L12 Rh3Ta in Pm-3m by HSE06+D3 -> net moment 0.00 μB/atom
delafossite cuprous ferrite in R-3m by r²SCAN+rVV10 -> energy of formation -1.24 eV/atom; vs lab value: formation enthalpy -127.3 kcal/mol (single crystal, 298 K)
NiNb2O6 in Pbcn by MS2 -> energy of formation -2.40 eV/atom
lakargiite (calcium zirconium oxide) by revPBE -> isotropic shear modulus 84.5 GPa, isotropic Young's modulus 212 GPa, isotropic Poisson's ratio 0.252, elastic constant C11 271 GPa, elastic constant C12 78.5 GPa, elastic constant C13 98.2 GPa; vs lab value: Young's modulus 180 GPa (ceramic)